First-principles data

amorphous MoO3 with an OH density of 4.1 nm⁻², as a model of native Mo oxide, reaction Ru(EtCp)2 → C14H17Ru* + H* (by C-H scission, and then H2O leaves to the gas; Ru(EtCp)2 = bis(ethylcyclopentadienyl)ruthenium) at a full inhibitor layer of butanethiol (bound by BuSH + OH* → C4H9S* + H2O; 4.1 per nm²), less one molecule per cell,, 1.46 nm² supercell, gas pressure 10 Pa | transition-state theory on rev-vdW-DF2//r²SCAN+rVV10 (remark: not checked against measurements; one patch of a glass that a learned potential made; the product can fall back, so it assumes a further step that takes 1 s; with estimated vibrations) | log10 of net reaction events per site per second at 150 °C, disregarding competing reactions: -16.1 | log10 of net reaction events per site per second at 250 °C, disregarding competing reactions: -15.4 | log10 of net reaction events per site per second at 350 °C, disregarding competing reactions: -13.9
a-HfO2 (6.7 OH/nm²), reaction [C2H5S2]* + HfCl4 → Cl* + [C2H5S2]HfCl3 at a full inhibitor layer of 1,2-ethanedithiol (bound by ethanedithiol + OH* → C2H5S2* + H2O; 3.3 per nm²), 1.19 nm² supercell, gas pressure 10 Pa | transition-state theory on optB88-vdW//r²SCAN+rVV10 (remark: not checked against measurements; an unconfirmed saddle; one patch of a glass that a learned potential made; the separated products may be too high; with estimated vibrations) | log10 of net reaction events per site per second at 150 °C, disregarding competing reactions: 4.1 | log10 of net reaction events per site per second at 250 °C, disregarding competing reactions: 4.0 | log10 of net reaction events per site per second at 350 °C, disregarding competing reactions: 3.8
a-SiO2 (4.1 OH/nm²), reaction [C6H5O]* + HfCl4 → Cl* + [C6H5O]HfCl3 at a full inhibitor layer of phenol (bound by phenol + OH* → C6H5O* + H2O; 4.1 per nm²), 1.45 nm² supercell, gas pressure 10 Pa | transition-state theory on HSE06-D3(BJ)//r²SCAN+rVV10 (remark: not checked against measurements; one patch of a glass that a learned potential made; the slab has a lower form; with estimated vibrations) | log10 of net reaction events per site per second at 150 °C, disregarding competing reactions: -23.1 | log10 of net reaction events per site per second at 250 °C, disregarding competing reactions: -18.9 | log10 of net reaction events per site per second at 350 °C, disregarding competing reactions: -16.0
hydroxylated monoclinic ZrO2(-111), with 4.5 bridging OH per nm², carrying the product of O-H* + Ru(PhEt)(Et-chd) → O-Ru(PhEt)(Et-chd·H)*, reaction Ru(PhEt)(Et-chd·H)* + H2 → RuH(PhEt)* + Et-chd·H2, 1.33 nm² supercell, gas pressure 10 Pa | transition-state theory on HSE06-D3(BJ)//r²SCAN+rVV10 (remark: not checked against measurements; a lower path may exist; its electronic state is in doubt; the saddle may be that of another motion; with estimated vibrations) | log10 of net reaction events per site per second at 150 °C, disregarding competing reactions: -9.9 | log10 of net reaction events per site per second at 250 °C, disregarding competing reactions: -7.0 | log10 of net reaction events per site per second at 350 °C, disregarding competing reactions: -5.1 | log10 of net reaction events per site per second at 450 °C, disregarding competing reactions: -3.7
bare molybdenum(110), reaction [C12H28NSi]* + MoCl5 → Cl* + [C12H28NSi]MoCl4* at a full inhibitor layer of (dimethylamino)dimethyl(octyl)silane (bound by SiMe2(nOct)(NMe2) → SiC12H28N* + ½ H2; 2.6 per nm²), 1.54 nm² supercell, gas pressure 10 Pa | transition-state theory on optB88-vdW//r²SCAN+rVV10 (remark: not checked against measurements; each molecule is taken to wait as the bound ion; from a constrained structure, not a true saddle; the adsorbed precursor is ionized, so this holds only at about one per cell; the product can fall back, so it assumes a further step that takes 1 s; the top may be a constrained point on the way into the layer; with estimated vibrations) | log10 of net reaction events per site per second at 250 °C, disregarding competing reactions: -9.3 | log10 of net reaction events per site per second at 400 °C, disregarding competing reactions: -7.5 | log10 of net reaction events per site per second at 550 °C, disregarding competing reactions: -6.4
bare copper(100), reaction MoCl5 → MoCl4* + Cl* at a full inhibitor layer of aniline (bound by aniline → C6H6N* + ½ H2; 3.9 per nm²), 1.01 nm² supercell, gas pressure 10 Pa | transition-state theory on optB88-vdW//r²SCAN+rVV10 (remark: not checked against measurements; from a constrained structure, not a true saddle; the adsorbed precursor is ionized, so this holds only at about one per cell; the inhibitors move aside, over an unknown barrier; the product can fall back, so it assumes a further step that takes 1 s; the top may be a constrained point on the way into the layer; with estimated vibrations) | log10 of net reaction events per site per second at 250 °C, disregarding competing reactions: -4.2 | log10 of net reaction events per site per second at 400 °C, disregarding competing reactions: -3.4 | log10 of net reaction events per site per second at 550 °C, disregarding competing reactions: -4.5
bare cubic TaN(100), distorted, reaction MoO2Br2 → MoO2Br* + Br*, 1.54 nm² cell, gas at 10 Pa | transition-state theory on rev-vdW-DF2//r²SCAN+rVV10 (remark: this method missed its lab check on sticking probabilities; a structure isn't fully relaxed; its electronic state is in doubt; other bonds change too; the ideal slab's distortion is peculiar to this cell; the product can fall back, so it assumes a further step that takes 1 s) | log10 of net reaction events per site per second at 150 °C, disregarding competing reactions: -3.7 | log10 of net reaction events per site per second at 250 °C, disregarding competing reactions: -2.8 | log10 of net reaction events per site per second at 350 °C, disregarding competing reactions: -2.3 | log10 of net reaction events per site per second at 450 °C, disregarding competing reactions: -1.9
bare ruthenium(0001), reaction Rh(acac)3 → Rh(acac)2* + acac* (Rh(acac)3 = tris(acetylacetonato)rhodium) at a full inhibitor layer of aniline (bound by aniline → C6H6N* + ½ H2; 1.9 per nm²), 1.57 nm² supercell, gas pressure 10 Pa | transition-state theory on r²SCAN+rVV10 (remark: not checked against measurements; with estimated vibrations) | log10 of net reaction events per site per second at 150 °C, disregarding competing reactions: -18.1 | log10 of net reaction events per site per second at 250 °C, disregarding competing reactions: -15.8 | log10 of net reaction events per site per second at 350 °C, disregarding competing reactions: -14.4
hydrogen-passivated Si0.5Ge0.5(100)-(2×1) surface with a single H on every dimer atom, reaction Ru(dmbd)(CO)3 → Ru(dmbd)(CO)2* + CO (Ru(dmbd)(CO)3 = tricarbonyl(2,3-dimethylbutadiene)ruthenium), 1.22 nm² supercell, gas pressure 10 Pa | transition-state theory on r²SCAN+rVV10 (remark: this method missed its lab check on sticking probabilities; one random arrangement of the alloy; with estimated vibrations) | log10 of net reaction events per site per second at 150 °C, disregarding competing reactions: -13.5 | log10 of net reaction events per site per second at 250 °C, disregarding competing reactions: -11.0 | log10 of net reaction events per site per second at 350 °C, disregarding competing reactions: -9.2 | log10 of net reaction events per site per second at 450 °C, disregarding competing reactions: -8.0
bare NiAl(110) slab, reaction Hf(MeCp)2Me(OMe) → Hf(MeCp)2(OMe)* + Me* (Hf(MeCp)2Me(OMe) = methoxo(methyl)bis(methylcyclopentadienyl)hafnium), 0.92 nm² supercell, gas pressure 10 Pa | transition-state theory on rev-vdW-DF2//r²SCAN+rVV10 (remark: this method missed its lab check on sticking probabilities; the product can fall back, so it assumes a further step that takes 1 s; with estimated vibrations) | log10 of net reaction events per site per second at 150 °C, disregarding competing reactions: -7.8 | log10 of net reaction events per site per second at 250 °C, disregarding competing reactions: -9.6 | log10 of net reaction events per site per second at 350 °C, disregarding competing reactions: -10.8 | log10 of net reaction events per site per second at 450 °C, disregarding competing reactions: -11.6
amorphous Al2O3 with 7.2 OH per nm², reaction [C8H11O2Si]* + Mo(CO)6 → [C8H11O2Si]Mo(CO)5* + CO at a full inhibitor layer of trimethoxy(phenyl)silane (bound by SiPh(OMe)3 + H* → SiC8H11O2* + CH4O; 1.8 per nm²), 1.11 nm² cell, gas at 10 Pa | transition-state theory on HSE06-D3(BJ)//r²SCAN+rVV10 (remark: not checked against measurements; one patch of a glass that a learned potential made; the slab has a lower form; with estimated vibrations) | log10 of net reaction events per site per second at 150 °C, disregarding competing reactions: -9.7 | log10 of net reaction events per site per second at 250 °C, disregarding competing reactions: -7.8 | log10 of net reaction events per site per second at 350 °C, disregarding competing reactions: -6.5
a-Si2N2O with NH2, OH and NH surface densities of 1.7, 3.4 and 3.4 nm⁻², reaction O-H* + RuCp2 → O-Ru(C5H5)* + CpH (RuCp2 = bis(cyclopentadienyl)ruthenium), 1.18 nm² supercell, gas pressure 10 Pa | transition-state theory on optB88-vdW//r²SCAN+rVV10 (remark: r2SCAN+rVV10 missed its lab check on sticking probabilities; its edge-sharing tetrahedra may be unusually reactive; one patch of a glass that a learned potential made; the product can fall back, so it assumes a further step that takes 1 s; the slab has a lower form) | log10 of net reaction events per site per second at 150 °C, disregarding competing reactions: -18.1 | log10 of net reaction events per site per second at 250 °C, disregarding competing reactions: -13.7 | log10 of net reaction events per site per second at 350 °C, disregarding competing reactions: -10.8 | log10 of net reaction events per site per second at 450 °C, disregarding competing reactions: -8.9
β-Si3N4(0001) with a mixed termination of Si-H at 6.0 nm⁻² and NH at 6.0 nm⁻², reaction Si-H* + HfCp(NMe2)3 → Si-NMe2* + HfH(C5H5)(NMe2)2 (HfCp(NMe2)3 = (cyclopentadienyl)tris(dimethylamido)hafnium), 1.50 nm² supercell, gas pressure 10 Pa | transition-state theory on rev-vdW-DF2//r²SCAN+rVV10 (remark: this method missed its lab check on sticking probabilities; with estimated vibrations) | log10 of net reaction events per site per second at 150 °C, disregarding competing reactions: -19.2 | log10 of net reaction events per site per second at 250 °C, disregarding competing reactions: -16.7 | log10 of net reaction events per site per second at 350 °C, disregarding competing reactions: -14.9 | log10 of net reaction events per site per second at 450 °C, disregarding competing reactions: -13.6
Si(110), with one H on each top Si atom, reaction Si-H* + HfCl4 → Si-HfCl3* + HCl, 1.25 nm² cell, gas at 10 Pa | transition-state theory on rev-vdW-DF2//r²SCAN+rVV10 (remark: this method missed its lab check on sticking probabilities; with estimated vibrations) | log10 of net reaction events per site per second at 150 °C, disregarding competing reactions: -21.6 | log10 of net reaction events per site per second at 250 °C, disregarding competing reactions: -17.5 | log10 of net reaction events per site per second at 350 °C, disregarding competing reactions: -14.7 | log10 of net reaction events per site per second at 450 °C, disregarding competing reactions: -12.7
bare TiN(100) slab, reaction GaMe3 → GaMe2* + Me* (GaMe3 = trimethylgallium) at a full inhibitor layer of butanethiol (bound by BuSH → C4H9S* + ½ H2; 5.6 per nm²), 1.78 nm² supercell, gas pressure 10 Pa | transition-state theory on rev-vdW-DF2//r²SCAN+rVV10 (remark: not checked against measurements; from a constrained structure, not a true saddle; its electronic state is in doubt; the final products' energy is unknown; the inhibitors move aside, over an unknown barrier; the reference layer relaxed to a lower form; with estimated vibrations) | log10 of net reaction events per site per second at 150 °C, disregarding competing reactions: -42.4 | log10 of net reaction events per site per second at 250 °C, disregarding competing reactions: -34.5 | log10 of net reaction events per site per second at 350 °C, disregarding competing reactions: -29.2
bare tungsten(110), reaction [C4H10Si]H* + Hf(NMe2)4 → [C4H10Si]Hf(NMe2)3* + HNMe2 (Hf(NMe2)4 = tetrakis(dimethylamido)hafnium) at a full inhibitor layer of butylsilane (bound by SiH3(nBu) → SiC4H11* + ½ H2; 4.7 per nm²), 1.48 nm² supercell, gas pressure 10 Pa | transition-state theory on optB88-vdW//r²SCAN+rVV10 (remark: not checked against measurements; from a constrained structure, not a true saddle; the final products' energy is unknown; with estimated vibrations) | log10 of net reaction events per site per second at 150 °C, disregarding competing reactions: -56.9 | log10 of net reaction events per site per second at 250 °C, disregarding competing reactions: -47.3 | log10 of net reaction events per site per second at 350 °C, disregarding competing reactions: -40.8
hydroxyl-covered wurtzite ZnO(0001) (bridging OH coverage 5.6 nm⁻²), reaction [C6H6N]* + Ru(EtCp)2 → EtCp* + [C6H6N]Ru(EtCp) (Ru(EtCp)2 = bis(ethylcyclopentadienyl)ruthenium) at a full inhibitor layer of aniline (bound by aniline + OH* → C6H6N* + H2O; 4.9 per nm²), 1.44 nm² supercell, gas pressure 10 Pa | transition-state theory on optB88-vdW//r²SCAN+rVV10 (remark: not checked against measurements; a surface atom is drawn up, over an unknown barrier; from a constrained structure, not a true saddle; the final products' energy is unknown; the polar slab has an unscreened field; with estimated vibrations) | log10 of net reaction events per site per second at 150 °C, disregarding competing reactions: -55.7 | log10 of net reaction events per site per second at 250 °C, disregarding competing reactions: -45.2 | log10 of net reaction events per site per second at 350 °C, disregarding competing reactions: -38.1
wurtzite CoO(0001) with 5.7 bridging OH per nm² (a model of cobalt's native oxide), reaction Ru(tmm)(CO)3 → C7H5O3Ru* + H* (by C-H scission; Ru(tmm)(CO)3 = tricarbonyl(trimethylenemethane)ruthenium) at a full inhibitor layer of ethanol (bound by EtOH + OH* → C2H5O* + H2O; 5.7 per nm²), 1.40 nm² cell, gas at 10 Pa | transition-state theory on optB88-vdW//r²SCAN+rVV10 (remark: not checked against measurements; an unconfirmed saddle; the inhibitors move aside, over an unknown barrier; the product can fall back, so it assumes a further step that takes 1 s; this method nearly closes the oxide's gap; with estimated vibrations) | log10 of net reaction events per site per second at 150 °C, disregarding competing reactions: -42.6 | log10 of net reaction events per site per second at 250 °C, disregarding competing reactions: -37.1 | log10 of net reaction events per site per second at 350 °C, disregarding competing reactions: -33.3
a-TiO2 (4.1 OH/nm²), reaction Ru(acac)2(CO)2 → Ru(acac)2(CO)* + CO (Ru(acac)2(CO)2 = bis(acetylacetonato)dicarbonylruthenium), 1.46 nm² supercell, gas pressure 10 Pa | transition-state theory on optB88-vdW//r²SCAN+rVV10 (remark: r2SCAN+rVV10 missed its lab check on sticking probabilities; a lower, reacted state exists; one patch of a glass that a learned potential made; with estimated vibrations) | log10 of net reaction events per site per second at 150 °C, disregarding competing reactions: -5.3 | log10 of net reaction events per site per second at 250 °C, disregarding competing reactions: -4.8 | log10 of net reaction events per site per second at 350 °C, disregarding competing reactions: -4.5 | log10 of net reaction events per site per second at 450 °C, disregarding competing reactions: -4.3
native-oxide model for ruthenium consisting of a disordered RuO2 layer on Ru(0001) with 3.8 OH per square nanometre, reaction O-H* + Mo(NtBu)2(NMe2)2 → O-Mo(NtBu)(NHtBu)(NMe2)2* (Mo(NtBu)2(NMe2)2 = bis(tert-butylimido)bis(dimethylamido)molybdenum), 1.57 nm² supercell, gas pressure 10 Pa | transition-state theory on optB88-vdW//r²SCAN+rVV10 (remark: r2SCAN+rVV10 missed its lab check on sticking probabilities; a structure isn't fully relaxed; includes a change of the surface's moments; its electronic state is in doubt; one patch of a glass that a learned potential made; the product can fall back, so it assumes a further step that takes 1 s; with estimated vibrations) | log10 of net reaction events per site per second at 150 °C, disregarding competing reactions: -5.3 | log10 of net reaction events per site per second at 250 °C, disregarding competing reactions: -4.4 | log10 of net reaction events per site per second at 350 °C, disregarding competing reactions: -3.7 | log10 of net reaction events per site per second at 450 °C, disregarding competing reactions: -3.3